crystal	case	method	remark	C 1s binding energy shift relative to C bonded to H, 2 C and Mg in gas-phase MgCp2 [eV]	initial-state component of the C 1s core-level binding energy shift, referenced to C bonded to H, 2 C and Mg in isolated gas-phase MgCp2 [eV]
amorphous SiO2 with 4.1 OH per nm²	C atom (bonded to H and 2 C; one of 4 alike) of intact adsorbed MgCp2, coverage 0.69 per nm²	r²SCAN ΔSCF on r²SCAN+rVV10 geometries	not checked against measurements; one small patch, and a learned potential made the glass; the surface is metastable, as it has a lower form; partly dissociated, with a bond stretched by over 18%	-0.93	-0.27